{"compound": "a free-standing (112) film of 8 cation layers cut from tetragonal (P42/nmc) ZrO2", "system": "indexed on a 3.6 × 3.6 × 5.2 Å cell, with 1 H2O taken up on each face per 37 Å² cell", "method": "r2SCAN+rVV10", "remark": "not checked against measurements; it may have no barrier to the lower form; only metastable", "surface stress along the 5.08 Å cell edge (tensile positive) [N/m]": -1.57, "surface stress perpendicular to the 5.08 Å cell edge (tensile positive) [N/m]": 2.60, "magnitude of the surface shear stress along the 5.08 Å cell edge [N/m]": 0.05}